{"compound": "non-crystalline SiO2 bearing 4.1 fluorine atoms per nm²", "system": "etch step (*O)SiF3 + NF3(g) → *ONF2 + SiF4(g) (NF3 breaking the last Si-O back bond; once the site has reacted with 2 HF), reacting Si initially has nearest neighbors F at 1.56, 1.57 and 1.57 Å and O at 1.60 Å and loses its bond to the one at 1.60 Å, 1.45 nm² cell", "method": "r²SCAN+rVV10", "remark": "one patch of a glass that a learned potential made; one site of one small amorphous model; the surface is metastable, as it has a lower form", "new O-N bond length in the product [Å]": 1.35}